Computed values

Within r²SCAN+rVV10, free-standing defect-free H-phase WSe<sub>2</sub> monolayer with one Na adatom, at 4% biaxial tensile strain (remark: not checked against measurements) is found to have a barrier to pass through the sheet from where it lands of 4.00 eV.
one S atom on free-standing monolayer 1H-WS2 with two S vacancies, one in each face and as close as they can be was studied in HSE06-D3(BJ) on r²SCAN+rVV10 geometries (remark: r2SCAN+rVV10 missed the one such barrier measured; bonds of the sheet break open; only between two bound sites, not for getting free; assumes that the spin changes freely; leaving the opening costs more; changing places with one of the sheet's atoms may be far easier; partly strain, at r2SCAN+rVV10's lattice constant), where its barrier to pass through the sheet from where it lands equals 3.16 eV.
Within RPBE on r²SCAN+rVV10 geometries, Pb adatom on free-standing 1L 1H-MoS<sub>2</sub> with one top-face S atom exchanged for O (remark: not checked against measurements; assumes that the spin changes freely) is found to have a barrier to pass through the sheet from where it lands (from above) of 7.44 eV and a barrier to pass through the sheet from where it lands (from below) of 7.46 eV.
Within r²SCAN+rVV10, one strontium atom on an unsupported 1T-phase HfS<sub>2</sub> monolayer with one sulfur vacancy on the upper side (remark: not checked against measurements; the path didn't fully converge; assumes that the spin changes freely) is found to have a barrier to pass through the sheet from where it lands (from above) of 3.51 eV and a barrier to pass through the sheet from where it lands (from below) of 3.05 eV.
Within rev-vdW-DF2 on r²SCAN+rVV10 geometries, one Cl atom on free-standing monolayer H-phase WS<sub>2</sub> with the closest cross-face pair of S vacancies (remark: r2SCAN+rVV10 missed the one such barrier measured; bonds of the sheet break open; the atom probably desorbs more easily than it passes; partly strain, at r2SCAN+rVV10's lattice constant) is found to have a barrier to pass through the sheet from where it lands of 3.93 eV.
Within r²SCAN+rVV10, one Sc atom on suspended single-layer 1H-WSe<sub>2</sub> with a vacancy cluster of one W plus three nearest-neighbour Se atoms, cut from the top face (remark: not checked against measurements; leaving the opening costs more) is found to have a barrier to pass through the sheet from where it lands (from above) of 0.42 eV and a barrier to pass through the sheet from where it lands (from below) of 0.08 eV.
one Au atom on suspended single-layer 1H-MoSe<sub>2</sub> with two adjacent Se2 double vacancies, each an empty column was studied in rev-vdW-DF2 on r²SCAN+rVV10 geometries (remark: not checked against measurements; leaving the opening costs more), where its barrier to pass through the sheet from where it lands equals 0.84 eV.
Within r²SCAN+rVV10, K single atom on defective free-standing 1H-MoTe<sub>2</sub> monolayer with one missing Mo atom (remark: not checked against measurements; assumes that the spin changes freely) is found to have a barrier to pass through the sheet from where it lands of 2.89 eV.
single Cs atom on S-deficient freestanding monolayer 1H-WS<sub>2</sub>, two neighbouring S atoms removed from the top surface was studied in rev-vdW-DF2 on r²SCAN+rVV10 geometries (remark: not checked against measurements), where its barrier to pass through the sheet from where it lands (from above) equals 13.02 eV and its barrier to pass through the sheet from where it lands (from below) equals 12.69 eV.
Within HSE06-D3(BJ) on r²SCAN+rVV10 geometries, one B atom on free-standing monolayer H-phase MoS<sub>2</sub> with the closest cross-face pair of S vacancies (remark: r2SCAN+rVV10 missed the one such barrier measured; bonds of the sheet break open; only between two bound sites, not for getting free; leaving the opening costs more; partly strain, at r2SCAN+rVV10's lattice constant) is found to have a barrier to pass through the sheet from where it lands of 0.63 eV.
one N atom on free-standing monolayer 1H-WS2 with two S vacancies, one in each face and as close as they can be was studied in HSE06-D3(BJ) on r²SCAN+rVV10 geometries (remark: r2SCAN+rVV10 missed the one such barrier measured; bonds of the sheet break open; only between two bound sites, not for getting free; leaving the opening costs more; partly strain, at r2SCAN+rVV10's lattice constant), where its barrier to pass through the sheet from where it lands equals 0.33 eV.
individual Zr atom on a free-standing 1H-WS<sub>2</sub> membrane with a hole of one W atom and the six S atoms bonded to it was studied in rev-vdW-DF2 on r²SCAN+rVV10 geometries (remark: not checked against measurements; the empty opening is metastable; leaving the opening costs more), where its barrier to pass through the sheet from where it lands equals 0.23 eV.
free-standing defect-free H-phase WSe<sub>2</sub> monolayer with one Li adatom, at 2% biaxial tensile strain was studied in HSE06+rVV10 on r²SCAN+rVV10 geometries (remark: not checked against measurements), where its barrier to pass through the sheet from where it lands equals 2.50 eV.
one zinc atom on an unsupported 1T-phase TiS<sub>2</sub> monolayer with one sulfur vacancy on the upper side was studied in HSE06+rVV10 on r²SCAN+rVV10 geometries (remark: not checked against measurements; assumes that the spin changes freely), where its barrier to pass through the sheet from where it lands (from above) equals 1.62 eV and its barrier to pass through the sheet from where it lands (from below) equals 1.31 eV.
one Ca atom on suspended single-layer 1H-WSe<sub>2</sub> with two adjacent Se2 double vacancies, each an empty column was studied in r²SCAN+rVV10 (remark: not checked against measurements; an electronic state is unsure; the highest hop lies on one face, not in the crossing; assumes that the spin changes freely; leaving the opening costs more), where its barrier to pass through the sheet from where it lands equals 1.86 eV.
one Ta atom on free-standing monolayer 1H-MoS<sub>2</sub> with one S vacancy in the top face, under 6% biaxial tensile strain was studied in HSE06+rVV10 on r²SCAN+rVV10 geometries (remark: not checked against measurements), where its barrier to pass through the sheet from where it lands (from above) equals 1.25 eV and its barrier to pass through the sheet from where it lands (from below) equals 1.26 eV.